DFT results

crystal & theory & remark & 0 K thermochemical threshold energy [eV] \\
\hline
gas-phase dissociative ionization e⁻ + ZrMeCl → ZrCl + CH3⁺ + 2 e⁻ & r2SCAN-D4//ωB97X-D3(BJ) & not checked against measurements; a ground state's spin is unsure & 13.04 \\
dissociative electron attachment to gas-phase SiHFCl2 yielding H⁻ and SiFCl2 & ωB97M-V//ωB97X-D3(BJ) & not checked against measurements & 3.27 \\
ionizing electron–SF5Br collision yielding a SF4Br cation made of loosely bound fragments, neutral F and 2 free electrons in the gas phase & ωB97M-V//ωB97X-D3(BJ) & not checked against measurements & 12.71 \\
neutral loss of PF3 on electron ionization of gaseous Pt(PF3)3 (products: Pt(PF3)2⁺ + PF3 + 2 e⁻) & ωB97M-V//ωB97X-D3(BJ) & not checked against measurements & 9.75 \\